Simulation summary

crystal; space group; system; functional; IP [eV]
yttrium monoaluminate (YAlO3); R-3c; (11-20)-oriented surface, 10.6 Å film; PBE; 6.5